Simulation summary

Co impurity at the (10-13) symmetric tilt boundary with [1-210] tilt axis in hexagonal close-packed Ru, one solute per 0.67 nm² of boundary area / RPBE (remark: the same calculation in r2SCAN missed its lab check) / minimum segregation energy over all sites, relative to a substitutional site in bulk Ru (negative if bound) -0.26 eV